Calculated properties

## Pt3IrGe2Si2 (Pm, No. 6)
PBEsol results
density of states within about 0.2 eV of the Fermi level: 0.271 states/eV per atom

## Zr2HfCN2 (I4mm, No. 107), +1.6% biaxial strain in the (001) plane
PBE results
density of states within about 0.2 eV of the Fermi level: 0.279 states/eV per atom
energy relative to the unstrained cell: 10.69 meV/atom
mean in-plane stress, positive in tension: 8.367 GPa

## Ti2CS2 (I4/mmm, No. 139), at 2 GPa
r²SCAN results
remark: doubtful
density of states within about 0.2 eV of the Fermi level: 0.217 states/eV per atom

## TaSi3Ge4 (P-43m, No. 215)
GFN1-xTB (tight binding) results
density of states within about 0.2 eV of the Fermi level: 0.720 states/eV per atom
shear modulus (Hill average): 18.84 GPa
Young's modulus (Hill average): 52.32 GPa
elastic constant C11: 96.17 GPa
elastic constant C12: 68.83 GPa
elastic constant C44: 23.36 GPa

## Au (Fm-3m, No. 225)
r²SCAN results
density of states within about 0.2 eV of the Fermi level: 0.271 states/eV per atom
mean Fermi velocity: 14.23 10⁵ m/s
shear modulus (Hill average): 18.44 GPa
Young's modulus (Hill average): 53.20 GPa
elastic constant C11: 169.7 GPa
elastic constant C12: 147.8 GPa
measured: shear modulus = 28 GPa (hard), Young's modulus = 78 GPa (fcc), C11 = 186 GPa (fcc, single crystal, 298 K), C12 = 157 GPa (single crystal, 298 K, adiabatic)

## FeCoSi4 (R-3m), -2.4% uniaxial strain along [1-100]
PBE results
density of states within about 0.2 eV of the Fermi level: 0.594 states/eV per atom

## MoW2Ta2 (Fmm2, No. 42), -0.8% uniaxial strain along [001]
rev-vdW-DF2 results
density of states within about 0.2 eV of the Fermi level: 0.560 states/eV per atom
energy relative to the unstrained cell: 0.956 meV/atom
uniaxial stress, positive in tension: -2.215 GPa

## SiSn (Fm-3m), +0.75% biaxial strain in the (001) plane
PBE results
density of states within about 0.2 eV of the Fermi level: 0.550 states/eV per atom
mean Fermi velocity: 12.54 10⁵ m/s
energy relative to the unstrained cell: 1.534 meV/atom
mean in-plane stress, positive in tension: 1.359 GPa

## NiPd2Rh (Pmm2, No. 25)
optB88-vdW results
density of states within about 0.2 eV of the Fermi level: 1.672 states/eV per atom
mean Fermi velocity: 2.308 10⁵ m/s
spin polarisation near the Fermi level: -14.81 %
largest spin moment on one atom: 0.733 μB

## TiVO4 (Cmmm, No. 65), on the lattice of GeTiO4
PBE results
density of states within about 0.2 eV of the Fermi level: 0.517 states/eV per atom
spin polarisation near the Fermi level: 99.77 %
largest spin moment on one atom: 0.761 μB

## PtTiSe4 (P2/m, No. 10), at 4 GPa
PBE+D3(BJ) results
remark: doubtful
density of states within about 0.2 eV of the Fermi level: 0.285 states/eV per atom

## AgTa2 (I4/mcm, No. 140), on the lattice of Ta2Ni
PBE results
density of states within about 0.2 eV of the Fermi level: 0.632 states/eV per atom

## CoFeO4, sheet
rSCAN results
density of states within about 0.2 eV of the Fermi level: 0.292 states/eV per atom
spin polarisation near the Fermi level: -99.06 %
largest spin moment on one atom: 2.361 μB

## Sn2AuPd3 (P-3m1, No. 164)
PBE results
density of states within about 0.2 eV of the Fermi level: 0.347 states/eV per atom

## Ag3Pt (Pm-3m, No. 221)
r²SCAN results
density of states within about 0.2 eV of the Fermi level: 0.290 states/eV per atom
mean Fermi velocity: 9.726 10⁵ m/s

## Pt4SiHf3 (Pm)
TPSS results
density of states within about 0.2 eV of the Fermi level: 0.512 states/eV per atom

## LaSb (Fm-3m, No. 225), on the lattice of YSb
AM05 results
density of states within about 0.2 eV of the Fermi level: 0.195 states/eV per atom
mean Fermi velocity: 5.134 10⁵ m/s

## ordered Ru2Ge0.5Si0.5 (P-6m2, No. 187)
LDA results
density of states within about 0.2 eV of the Fermi level: 1.535 states/eV per atom
largest spin moment on one atom: 0.000 μB

## Mn2LuSb2 (P-3m1, No. 164)
r²SCAN results
density of states within about 0.2 eV of the Fermi level: 0.499 states/eV per atom
largest spin moment on one atom: 3.866 μB

## BiCuTe2 (R3m, No. 160)
PBE+D3(BJ) results
density of states within about 0.2 eV of the Fermi level: 0.299 states/eV per atom

## MnNbCl6 (P-31m)
LDA results
remark: doubtful
density of states within about 0.2 eV of the Fermi level: 0.310 states/eV per atom
spin polarisation near the Fermi level: -82.10 %

## ordered Sn0.5Ge0.125Si0.375 (R3m, No. 160)
PBE results
density of states within about 0.2 eV of the Fermi level: 0.172 states/eV per atom

## LiMgPtSn (F-43m)
r²SCAN results
density of states within about 0.2 eV of the Fermi level: 0.260 states/eV per atom
mean Fermi velocity: 10.19 10⁵ m/s

## Mn3FePd3Ni (Imm2), +1.5% uniaxial strain along [100]
AM05 results
remark: not the ground state
density of states within about 0.2 eV of the Fermi level: 0.842 states/eV per atom
spin polarisation near the Fermi level: -63.86 %
largest spin moment on one atom: 3.691 μB

## WMo2TaAs6 (Cm, No. 8)
revPBE results
density of states within about 0.2 eV of the Fermi level: 0.449 states/eV per atom

## La3Si2 (P4/mbm), -1.6% biaxial strain in the (001) plane
r²SCAN results
density of states within about 0.2 eV of the Fermi level: 0.993 states/eV per atom
energy relative to the unstrained cell: 6.105 meV/atom
mean in-plane stress, positive in tension: -2.142 GPa

## hcp Nb (P63/mmc)
PBE results
density of states within about 0.2 eV of the Fermi level: 1.352 states/eV per atom
mean Fermi velocity: 4.921 10⁵ m/s

## NbTiGe2 (Cmmm, No. 65), -0.5% biaxial strain in the (001) plane
PBE results
density of states within about 0.2 eV of the Fermi level: 0.558 states/eV per atom
mean Fermi velocity: 4.070 10⁵ m/s
energy relative to the unstrained cell: 0.439 meV/atom
mean in-plane stress, positive in tension: -0.835 GPa

## ordered Hf0.2Ti0.8N (R-3m, No. 166)
AM05 results
density of states within about 0.2 eV of the Fermi level: 0.405 states/eV per atom

## PtIr2TiSi4 (Pm, No. 6), -3% uniaxial strain along [010]
SCAN results
density of states within about 0.2 eV of the Fermi level: 0.459 states/eV per atom

## BiTe3 (R3m)
PBEsol results
density of states within about 0.2 eV of the Fermi level: 0.692 states/eV per atom

## TiC (P6_3mc, No. 186)
RPBE results
density of states within about 0.2 eV of the Fermi level: 0.117 states/eV per atom